Computed values

DFT-PBEsol run on MgCN2 (C2/m, monoclinic) finished: orientationally averaged effective hole mass (harmonic average) = 1.171 m_e
MACE-MPA-0 (machine-learned potential) run on Fe5Ni(11-20) (R-3m, rhombohedral), 3.9 Å thin film finished: E_surf = 1.21 J m⁻²